Calculated properties

1. Mg4P6N12S (No. 217), As atom occupying a S lattice site (AsS), in the growth limit that most favours this defect: r2SCAN with HSE06 band edges E_f(q = +3, EF = E_VBM) -1.45 eV, E_f(q = +2, EF = E_VBM) -0.99 eV, E_f(q = +1, EF = E_VBM) -0.93 eV, E_f(q = 0, EF = E_VBM) 0.20 eV, E_f(q = -1, EF = E_VBM) 2.61 eV
2. α-quartz SiO2 (P3221), C on O's site next to Mg on Si's site: DFT-HSE06 (remark: another spin is within 0.1 eV) M_tot (q = 0) 2 μ_B
3. Sr3TiRuO7 (I4mm), (103) surface, ending in O over Sr, O, Sr, O and RuO and, on the other side, ending in TiO over O: DFT-r2SCAN γ_avg 1.49 J/m², mean direction-averaged surface stress (tensile positive) -0.2 N/m
4. Cu(IO3)2·2H2O (No. 14): r2SCAN+rVV10 minimum H–O interatomic distance 0.99 Å, minimum I–O interatomic distance 1.82 Å, minimum Cu–O interatomic distance 1.94 Å
5. Cu2CdGeTe3Se (No. 121), random solid solution: r2SCAN+rVV10 mean atomic volume 26.8 A^3/atom
6. Rb2PtCl6 (Fm-3m), interstitial Rb, in the growth that favours it most: r2SCAN+rVV10 with HSE06 band edges (remark: further charges may be stable) E_f(q = +1, EF = E_VBM) 0.28 eV, E_f(q = 0, EF = E_VBM) 2.61 eV
7. ReBr3 (No. 166): r2SCAN+rVV10 energy above hull (E_hull) 0.0 meV per atom, cohesive energy 3.55 eV/atom, density ρ 5.93 g cm⁻³, ΔEf with SOC -0.421 eV/atom [experiment: ReBr3 (phase not stated): cohesive energy = 3.33 eV per atom (heats of formation), density = 6.1 g/cm³, formation enthalpy = -175.7 kJ/mol (298 K)]
8. LiErO2 (P21/c), neutral Li vacancy, Li-rich: DFT-r2SCAN E_f 4.33 eV